formula; symmetry; theory; result
BaPdZn; No. 194; r2SCAN meta-GGA; "electrons per atom (filled shells, Ba 5p) 6.0; band centre from the Fermi level (filled shells, Ba 5p) -14.01 eV; electrons per atom (filled shells, Pd 4d) 9.7; band centre from the Fermi level (filled shells, Pd 4d) -2.93 eV; electrons per atom (filled shells, Zn 3d) 10; band centre from the Fermi level (filled shells, Zn 3d) -7.52 eV"
LaRh2Ga9; No. 191; r2SCAN meta-GGA; "electrons per atom (filled shells, La 5d) 2.0; band centre from the Fermi level (filled shells, La 5d) -2.77 eV; electrons per atom (filled shells, La 4f) 0.2; band centre from the Fermi level (filled shells, La 4f) -1.65 eV; electrons per atom (filled shells, Rh 4d) 8.3; band centre from the Fermi level (filled shells, Rh 4d) -3.92 eV"
TlErCr2O8; No. 164; r2SCAN meta-GGA; "electrons per atom (filled shells, Tl 6s) 1.9; band centre from the valence band top (filled shells, Tl 6s) -1.70 eV; electrons per atom (filled shells, Tl 6p) 0.4; band centre from the valence band top (filled shells, Tl 6p) -2.60 eV; electrons per atom (filled shells, Er 5d) 1.1; band centre from the valence band top (filled shells, Er 5d) -2.84 eV"
ordered ZnTe0.5Se0.5; No. 122; r2SCAN+rVV10; "electrons per atom (filled shells, Zn 3d) 10; band centre from the valence band top (filled shells, Zn 3d) -6.74 eV; electrons per atom (filled shells, Te 5s) 1.9; band centre from the valence band top (filled shells, Te 5s) -11.06 eV; electrons per atom (filled shells, Te 5p) 5.1; band centre from the valence band top (filled shells, Te 5p) -2.27 eV"